* La11Al12O35 (space group Amm2), neutral O vacancy, O-rich: r²SCAN energy of formation -0.66 eV
* PbSi9O20 (space group I-4, #82): r²SCAN mass density 2.79 g/cm^3, decomposition energy ΔE_d (compound minus competing phases) 57 meV per atom, cohesive energy E_c 6.15 eV per atom
* Sc2AgNaO4 (space group P-3m1, #164), (01-12) surface, against: InP: r²SCAN+rVV10 ionization energy (IE) calculated with a semilocal XC functional 5.14 eV, EA (semi-local DFT) 1.94 eV
* FeMn2Ge (space group F-43m, #216): r²SCAN magnetization M 0.00 μ_B/atom
* In8CAs7S31F (space group P1, #1): r²SCAN+rVV10 magnetization M 0.00 μ_B/atom
* RuO2 (space group Pnma, #62), (001) surface: r²SCAN+rVV10 work function φ 6.32 eV; vs measured: RuO2 (P42/mnm): work function = 4.9 eV
* ZrSc5N6 (space group C2/m, #12): r²SCAN average volume per atom 11.5 Å^3/atom
* Hf2GeSeS4 (space group R3m, #160): HSE calculated minimum vertical gap between the valence and conduction bands 1.71 eV, calculated band gap with SOC 0.95 eV
* Th3Te (space group Cmcm): r²SCAN calculated VBM–CBM gap 0.00 eV
* Cu31O16 (space group R-3m, #166), (01-12) surface, slab: large: r²SCAN DFT-r2SCAN H2O adsorption energy -0.90 eV, DFT-r2SCAN NH3 adsorption energy -1.37 eV, r2SCAN adsorption energy difference (H2O minus NH3) 0.47 eV
* Ga38As33 (space group P-4m2, #115), (001) surface: RPBE (remark: relaxed again to a volume 9% larger than its try's) RPBE-calculated hydrogen adsorption energy ΔE_H* -0.64 eV
* Nb30CsC17O6 (space group C2/m, #12): r²SCAN ΔH_f -0.98 eV per atom